Simulation summary

threefold-coordinated oxygen vacancy adjacent to Ti and Y in HfO2 at Δμ(O) = −3 eV
functional: r2SCAN (Freysoldt)
energy depth of the first captured electron: 1.67 eV
relaxation energy of the first added electron: 1.03 eV
effective correlation energy U_eff: 0.447 eV
E_bind: 1.35 eV